Calculations on an In atom (with a share of the trapped electrons; neighbours O at 2.21 and 2.41 Å; nearest metal Zn at 3.42 Å; 3.1 Å from the defect) at interstitial H (charge -1; as a hydroxyl; nearest metals Ga at 2.4 Å, In at 2.5 Å, In at 2.7 Å, In at 2.9 Å and In at 3.1 Å) in amorphous InGaZnO4 with r²SCAN (remark: not checked against measurements; a learned potential made the glass; metals trap two of the electrons, and in HSE06 such forms are almost never as stable as charge +1; includes a lasting rearrangement of the glass; without the cell's charged background, about 0.2 eV higher per unit of positive charge; with the core hole its sign may differ) yield an initial-state In 1s core-level shift (CLS) from the mean In binding energy in the defect-free film of 0.23 eV and an initial-state In 1s core-level shift (CLS) from the same atom's binding energy in the pristine structure of -0.03 eV.